1. Ti(CH$_{3}$CH(CH$_{2}$)CH$_{3}$)Cl$_{3}$ on the Al termination of Al$_{3}$Ti(110): rev-vdW-DF2 shortest Ti(adsorbate)–Ti(surface) bond length 2.74 angstrom, d(Ti_ads–Al_surf), shortest 2.77 angstrom, d(C_ads–Al_surf), shortest 2.15 angstrom, d(Cl_ads–Al_surf), shortest 2.33 angstrom, internal Ti-C bond length of the adsorbate 2.42 angstrom, internal Ti-H bond length of the adsorbate 2.14 angstrom